DFT results

Formula	Symmetry	Case	Theory	Result
Sn₂CaSrO₆	P4/mmm	-	PBE0@PBE	calculated band gap Eg 4.1 eV
VMoS₃Se	P3m1	-	vdW-DF2	electronic density of states near the Fermi level (within about 0.2 eV) 0.180 states/eV per atom; degree of spin polarisation around EF -49.16 %; largest on-site spin moment 0.927 μ_B
Fe6PtAu	P4/mmm	+1.5% uniaxial strain along [110]	AM05	calculated band gap Eg 0.0 eV
Hg₂CdMgTe₄	Pmm2	-	DFT (PBE)	volume 36 Å3/atom
MgZn2-type Ru₂Sc	-	-	DFT (PBEsol)	ΔEf -0.4 eV atom⁻¹
Cd₂BaP₂	P3̄m1	-	DFT-LDA	volume 24 Å3/atom
PbSnO2	-	sheet	DFT-LDA	IP 5.0 eV
LaY	P-6m2	at 2 GPa	DFT-LDA	electronic density of states near the Fermi level (within about 0.2 eV) 1.541 states/eV per atom